First-principles data

Task: estimate the DFT-HSE06 result for Ge_Si-F_O in quartz (silicon dioxide) (P3₂21, trigonal) (charge 0, spin 1/2, about C1 symmetry, nucleus: F with 1 Si at 1.58 Å, part of the defect, 2.93 Å from the atom with the most spin) (remark: in a test radical the isotropic part was over 25% off the all-electron value).
Answer: Fermi contact hyperfine constant for ¹⁹F 5.42 MHz and anisotropic hf coupling A_aniso of ¹⁹F (A∥ = A_iso + 2A_aniso) 1.44 MHz